compound & space group & method & result \\
\hline
alpha-hafnium nitride iodide & - & a fit to the RPA's screening (on r2SCAN's bands) & inverse range of the screening 1.26 Å⁻¹ \\
Y2Ni2Ga & Immm & DFT (r2SCAN) & phonon-limited resistivity at 300 K along the best direction 18.50 μΩ cm \\
Ba5Ta4S15 & C2/m & the Wannier-Mott model (on r2SCAN's masses and permittivity) & radius of the exciton by the Wannier-Mott model 8.3 Å; binding energy of the exciton by the Wannier-Mott model 0.120 eV \\
PtRhSe2I2 & P2/m & hybrid DFT (HSE06) & calculated least direct gap 0.94 eV \\